- tetragonal CsPbI2Cl (space group P4/mmm, no. 123): PBE+D3(BJ) hole effective mass mh* harmonically averaged over directions 0.146 m_0, maximum zone-centre vibrational frequency of the computational cell 131.3 1/cm